Compound; Case; Functional; Remark; Result
reaction Ti(CH3CH(CH3)O)2(NH3)* → Ti(CH3CH(CH3)O)2(NH2)* + H* on N/Ti-terminated TiN(100); -; RPBE//rev-vdW-DF2; this method puts whole depositions too far uphill; ΔE_rxn (species adsorbed separately) -0.22 eV
a-HfO2 slab with 6.7 surface OH per nm²; "reaction [C6H6N]* + MoO2Cl2 → Cl* + [C6H6N]MoO2Cl at a full inhibitor layer of aniline (bound by aniline + OH* → C6H6N* + H2O; 4.2 per nm²), 1.19 nm² of surface per supercell"; r2SCAN+rVV10; "not checked against measurements; in the adsorbed product the ligand only bridges to the surface; one patch of a glass that a learned potential made"; ΔE_rxn (separated reactants → adsorbed products) 0.00 eV
α-cristobalite SiO2(101) with single silanols (one OH per surface Si) at 4.9 per nm²; reaction O-H* + NiCp2 → O-Ni(C5H5)* + CpH (first ligand exchange), slab model with a 1.63 nm² lateral cell; rev-vdW-DF2//r2SCAN+rVV10; "not checked against measurements; its electronic state is in doubt"; "pre-desorption reaction energy, from separated reactants to adsorbed products -0.13 eV; desorption energy of the gaseous product 0.70 eV"
dissociation of adsorbed CO into C* and O* on Mo(111); -; optB88-vdW//rev-vdW-DF2; not checked against measurements; ΔE_rxn (species adsorbed separately) -0.90 eV
surface reaction CHNH_ads → HCN_ads + H_ads on single-crystal Ir(111); -; rev-vdW-DF2; not checked against measurements; ΔE_rxn (species adsorbed separately) 0.46 eV
(100) silicon with a 2×1 dimer reconstruction and every dimer atom singly F-terminated; "etch step F2(g) → F (on a further Si and a further Si) + F (on the site's neighbour Si), with the surface's Si-Si parted (the first reaction of F2 near the Si-Si back bond of (*Si)2(*SiF)SiF; biaxially strained by +2%), simulation box with 1.23 nm² in-plane area"; r2SCAN+rVV10; not checked against measurements; E_rxn (product minus isolated reactants) -6.01 eV
dimerized Si0.5Ge0.5(100) with OH at the Si end and H at the Ge end of each dimer, on alternating sides of the row; etch step (*Ge)(*GeH)(*Si)Si(OH) + HBr(g) → (*Ge)(*GeH)SiBr(OH) + *SiH (HBr breaking the Si-Si back bond), silicon atom with starting bonds of 1.66 Å to oxygen, 2.36 Å to silicon and 2.40 and 2.47 Å to germanium, losing the 2.36 Å bond, 1.22 nm² simulation cell; rev-vdW-DF2//r2SCAN+rVV10; "not checked against measurements; one random arrangement of the alloy; other bonds change too"; E_rxn (product minus isolated reactants) -0.65 eV
surface reaction BHOH_ads → BOH_ads + H_ads on single-crystal Ru(0001); -; optB88-vdW//rev-vdW-DF2; "not checked against measurements; a bond is so stretched that an adsorbate may be little more than its pieces"; ΔE_rxn (species adsorbed separately) -0.18 eV
decomposition of chemisorbed or physisorbed AlCl2I to surface-bound AlClI and Cl on Al/Sc-terminated Al3Sc(111); -; rev-vdW-DF2; this method puts whole depositions too far uphill; ΔE_rxn (species adsorbed separately) 0.02 eV
surface reaction SiH2CH3_ads → SiHCH3_ads + H_ads on single-crystal W(110); -; optB88-vdW//rev-vdW-DF2; not checked against measurements; ΔE_rxn (species adsorbed separately) -0.33 eV
the reaction MoO(OH)* + H* → MoO* + H2O* on Si-terminated Mo5Si3(110); -; optB88-vdW//rev-vdW-DF2; this method puts whole depositions too far uphill; ΔE_rxn (species adsorbed separately) 1.32 eV
the reaction CH3N(CH3)CHCH(CH3)O* → CH3CHCHN(CH3)CH3* + O* on Ni/Si-terminated NiSi(111); -; RPBE//rev-vdW-DF2; not checked against measurements; ΔE_rxn (species adsorbed separately) -0.94 eV